Within r²SCAN+rVV10, an N atom (bonded to 2 C and Zr, and to Ga of the surface) of intact adsorbed Zr(NMe2)4 on amorphous InGaZnO4 surface with OH at an areal density of 6.9 nm⁻² (0.86 nm⁻² coverage) (remark: one small patch, and a learned potential made the glass; the surface is metastable, as it has a lower form; at best metastable, as a reacted form is lower) is found to have a shortest bond length N-C of 1.46 Å, a longest bond length N-C of 1.47 Å, a bond length N-Zr of 2.27 Å, a bond length N-Ga (to the surface) of 2.00 Å and a height above the adsorbate-free surface's top heavy atom of 1.1 Å.
An N atom (bonded to 2 C, and to Si of the surface) of intact adsorbed imidazole on Cl-terminated Si(100)-(2×1) (one Cl per dimer atom) (0.85 nm⁻² coverage) was studied in r²SCAN+rVV10 (remark: a bond of the surface opens), where its shortest bond length N-C equals 1.33 Å, its longest bond length N-C equals 1.39 Å, its bond length N-Si (to the surface) equals 1.83 Å and its height above the adsorbate-free surface's top heavy atom equals -0.2 Å.
An N atom (in C7H12NOZr; bonded to 2 C and Zr) of the adsorbed product of the step O-Zr(C5H5)(NMe2)2* + H2O → O-Zr(C5H5)(NMe2)(OH)* + HNMe2 (earlier: ZrCp(NMe2)3 binds at O-H and loses NMe2 as HNMe2) on SiO2(101) (α-cristobalite, single SiOH: 4.9 nm⁻²) (0.61 nm⁻² coverage) was studied in r²SCAN+rVV10 (remark: the product may have lower forms), where its shortest bond length N-C equals 1.45 Å, its longest bond length N-C equals 1.46 Å, its bond length N-Zr equals 2.05 Å and its height above the adsorbate-free surface's top heavy atom equals 2.4 Å.
An N atom (in C3H3N2; bonded to 2 C, and to 2 Mo of the surface) of reacted imidazole (split into C3H3N2 (on Mo) and H (on Mo)) on Mo(110), with half a layer of O in threefold hollows (2×1) (coverage 0.89 per nm²) was studied in r²SCAN+rVV10 (remark: other products may be lower), where its shortest bond length N-C equals 1.36 Å, its longest bond length N-C equals 1.39 Å, its shortest bond length N-Mo (to the surface) equals 2.17 Å, its longest bond length N-Mo (to the surface) equals 2.31 Å and its height above the adsorbate-free surface's top heavy atom equals 0.7 Å.
An N atom (bonded to 2 C, and to Hf of the surface) of intact adsorbed pyridine on clean monoclinic HfO2(001) surface (0.95 nm⁻² coverage) was studied in r²SCAN+rVV10 (remark: the surface is metastable, as it has a lower form; a bond of the surface opens), where its shortest bond length N-C equals 1.34 Å, its longest bond length N-C equals 1.35 Å, its bond length N-Hf (to the surface) equals 2.28 Å and its height above the adsorbate-free surface's top heavy atom equals 1.1 Å.
An N atom (in C4H14HfN3; bonded to 2 C and Hf; one of 2 alike) of the adsorbed product of the step N-Hf(NMe2)3* + NH3 → N-Hf(NH2)(NMe2)2* + HNMe2 (earlier: Hf(NMe2)4 binds at N-H and loses NMe2 as HNMe2) on β-Si3N4(0001) with 6.0 NH2 and 6.0 NH per nm² (coverage 0.67 per nm²) was studied in r²SCAN+rVV10 (remark: the product may have lower forms), where its shortest bond length N-C equals 1.44 Å, its longest bond length N-C equals 1.45 Å, its bond length N-Hf equals 2.05 Å and its height above the adsorbate-free surface's top heavy atom equals 3.0 Å.
An N atom (bonded to 2 C and Si; one of 2 alike) of intact adsorbed SiMe2(NMe2)2 on (0001) face of ruthenium with 25% of its hcp hollows filled by oxygen in a 2×2 superstructure (0.99 nm⁻² coverage) was studied in r²SCAN+rVV10, where its shortest bond length N-C equals 1.41 Å, its longest bond length N-C equals 1.45 Å, its bond length N-Si equals 1.75 Å and its height above the adsorbate-free surface's top heavy atom equals 2.6 Å.
Within r²SCAN+rVV10, an N atom (in C4H13N2Si; bonded to 2 C and Si, and to Al of the surface) of reacted SiH(NMe2)3 (split into C4H13N2Si (on Al and N) and C2H6N (on Al)) on bare (10-10) face of AlN (1.08 nm⁻² coverage) (remark: other products may be lower) is found to have a shortest bond length N-C of 1.48 Å, a longest bond length N-C of 1.49 Å, a bond length N-Si of 1.93 Å, a bond length N-Al (to the surface) of 1.99 Å and a height above the adsorbate-free surface's top heavy atom of 1.8 Å.
Within r²SCAN+rVV10, an N atom (in C4H12N2Sn; bonded to 2 C and Sn) of reacted Sn(NMe2)4 (split into C4H12N2Sn (on W) and 2 × C2H6N (on W)) on bare W(110) (coverage 0.88 per nm²) (remark: other products may be lower) is found to have a shortest bond length N-C of 1.44 Å, a longest bond length N-C of 1.45 Å, a bond length N-Sn of 2.08 Å and a height above the adsorbate-free surface's top heavy atom of 4.3 Å.
An N atom (bonded to 2 C and Ti; one of 4 alike) of gaseous tetrakis(dimethylamido)titanium (Ti(NMe2)4) (free molecule) was studied in r²SCAN+rVV10, where its shortest bond length N-C equals 1.44 Å, its longest bond length N-C equals 1.45 Å and its bond length N-Ti equals 1.91 Å.
Within r²SCAN+rVV10, an N atom (in C6H18HfN3; bonded to 2 C and Hf, and to Zr of the surface; one of 2 alike) of the adsorbed product of the step O-H* + Hf(NMe2)4 → O-Hf(NMe2)3* + HNMe2 on surface-hydroxylated m-ZrO2(-111) (4.5 OH_br/nm²) (0.75 nm⁻² coverage) (remark: the product may have lower forms) is found to have a shortest bond length N-C of 1.46 Å, a longest bond length N-C of 1.47 Å, a bond length N-Hf of 2.16 Å, a bond length N-Zr (to the surface) of 2.43 Å and a height above the adsorbate-free surface's top heavy atom of 0.9 Å.
Within r²SCAN+rVV10, an N atom (bonded to 3 C and In) of gaseous (3-dimethylaminopropyl)dimethylindium (InMe2(dmp)) (free molecule) is found to have a shortest bond length N-C of 1.46 Å, a longest bond length N-C of 1.48 Å and a bond length N-In of 2.41 Å.